First-principles data

formula  symmetry  case  method  remark  result
gaseous 2,3-dimethyl-1,3-butadiene (dmbd)  -  C atom (bonded to 2 H and C; one of 2 alike), isolated gas-phase molecule  r2SCAN ΔSCF on r2SCAN+rVV10 geometries  -  binding energy Eb of the carbon 1s level with respect to the vacuum level on a scale anchored to one measured peak 289.65 eV; C 1s XPS peak shift in binding energy, referenced to C with 4 bonded H neighbours in CH4 vapour -1.20 eV; initial-state component of the C 1s binding energy shift with respect to C coordinated by 4 H atoms in gaseous CH4 0.32 eV; screening contribution to the C 1s binding energy shift with respect to C bound to 4 H atoms in gaseous CH4 -1.52 eV
bare monoclinic ZrO2(-111)  -  surface O atom (bonded to 2 Zr, and to Si of the adsorbate; 0.1 Å above the adsorbate-free surface's top heavy atom) beside reacted SiH4 (split into SiH3 (on O) and H (on Zr)), coverage 0.75 per nm²  r2SCAN+rVV10  other products may be lower  distance from O to its nearest bonded Zr neighbour 2.12 Å; longest O–Zr bond length 2.25 Å; distance from surface O to the bonded Si atom of the adsorbate 1.65 Å
one Ta atom on suspended single-layer h-BN with a double vacancy  -  -  rev-vdW-DF2 on r2SCAN+rVV10 geometries  the same calculation in r2SCAN+rVV10 missed its lab check  Eb at the lowest-energy site, relative to the free atom (positive = bound) 10.13 eV; saddle-point energy for permeation relative to the free atom -9.16 eV; relative energy of the deepest site (zero: adatom on pristine sheet) -9.47 eV; energy relative to an adatom on the pristine sheet at the transition state for passing through -8.49 eV
RuAl  Pm-3m  step (edge ∥ [011]) on the (100) surface (Al termination), unreconstructed, stoichiometric single-layer step, from vicinal (2 -1 1) with terrace width 4.2 Å, most stable edge termination in PBEsol at midpoint chemical potentials, its lowest-coordinated atom being 6-fold coordinated Al  GGA-PBEsol  the same calculation in r2SCAN+rVV10 missed its lab check  step energy per repeat unit along the edge 1354 meV; E_step per unit length 321.7 meV/Å
silanol-terminated SiO2 (α-cristobalite, (101) face) with 4.9 single ≡Si–OH sites per nm²  -  C atom (in C6H19N3OTa; bonded to 3 H and N; one of 6 alike) of the adsorbed product of the step O-Ta(NMe2)4* + H2O → O-Ta(NMe2)3(OH)* + HNMe2 (earlier: Ta(NMe2)5 binds at O-H and loses NMe2 as HNMe2), surface coverage 0.61 nm⁻²  r2SCAN on r2SCAN+rVV10 geometries  the product may have lower forms  ground-state q_Bader(C) 0.35 e; q_Bader(C) with the core hole (hole charge included) -0.75 e; extra electrons in the adsorbate's Bader volumes with the core hole relative to the ground state (overestimate of charge transfer) 0.09; highest minus lowest initial-state C 1s core-level shift (CLS) among like atoms 0.50 eV
reorganized form of the bare monoclinic HfO2 (001) facet after HF adsorption to a coverage of 11.4 nm⁻²  -  removal of one surface atom as HfF4(g), in-plane supercell area: 1.05 nm2  HSE06//r2SCAN+rVV10  not checked against measurements; a rebuilt layer, which a real surface needn't reach; an upper bound  removal energy at the easiest site found, with any ligands taken from the surface 3.18 eV
diamond cubic Si  -  Na_i-Zn_Si, lowest-energy configuration for each charge state  HSE06 hybrid DFT  -  hydrostatic strain-induced shift in formation energy for charge state q = -1 at ΔV/V = -1.5%, with EF at the valence band maximum 150 meV; hydrostatic strain-induced shift in formation energy for charge state q = -1 at ΔV/V = +1.5%, with EF at the valence band maximum -148 meV; strain-induced change in formation energy of the defect in charge state -1 with the Fermi level at the valence band maximum, most favourable orientation, (001) biaxial strain of -2% 158 meV; strain-induced change in formation energy of the defect in charge state -1 with the Fermi level at the valence band maximum, most favourable orientation, (001) biaxial strain of +2% -414 meV; strain-induced shift in formation energy for the lowest-energy defect orientation, uniaxial stress along [110], -1% strain, q = -1, EF = E_VBM -18 meV; strain-induced shift in formation energy for the lowest-energy defect orientation, uniaxial stress along [110], +1% strain, q = -1, EF = E_VBM -100 meV
rock-salt GaN co-doped with 25 at.% Mg and 25 at.% Zr (cation basis)  -  zero external stress, random alloy modelled by one Ga24Mg12Zr12N48 SQS  GGA-PBEsol  not checked against measurements  unit-cell edge length a 4.366 Å
θ-TaN  -  point defect Mo_Ta  r2SCAN meta-GGA  a doubtful electronic state; not checked against measurements  minimum principal component of the elastic dipole tensor (positive = expansive) -4.5 eV; intermediate eigenvalue of the elastic dipole tensor (positive for lattice expansion) -3.2 eV; largest eigenvalue of the defect force-dipole tensor (positive when the defect expands the lattice) -3.2 eV
gas-phase dissociative electron attachment e⁻ + Ni(OH)(Me-amd) → Ni(OH) + Me-amd⁻  -  Me-amd: N,N'-dimethylacetamidinato  ωB97M-V//ωB97X-D3(BJ)  not checked against measurements  thermochemical threshold at 0 K 1.95 eV
gas-phase reaction BiH2(NHMe) → BiH3 + HN=CH2  -  -  transition-state theory on CCSD(T)//PBE0-D3(BJ)  not checked against measurements  log10(k∞/s⁻¹) at 200 °C -18.9; log10(k∞/s⁻¹) at 300 °C -13.3; log10(k∞/s⁻¹) at 400 °C -9.3
low-density amorphous InGaZnO4 (4.75 g/cm³)  -  Ga atom (neighbours O at 1.87, 1.87 and 1.90 Å; H at 1.58 Å; nearest metal Ga at 2.81 Å; 1.58 Å from the defect) at an O vacancy holding one H (charge -1; as H on metal; the missing O was bonded to 1 Ga and 2 Zn; nearest metals Ga at 1.8 Å, Zn at 2.3 Å, Zn at 2.7 Å, In at 3.1 Å and Ga at 3.8 Å)  HSE06 ΔSCF on r2SCAN geometries  not checked against measurements; a learned potential made the glass; metals trap two of the electrons, and in HSE06 such forms are almost never as stable as charge +1; without the cell's charged background, about 0.2 eV higher per unit of positive charge  Ga 2p core-level binding energy shift relative to the Ga average in the defect-free film 0.65 eV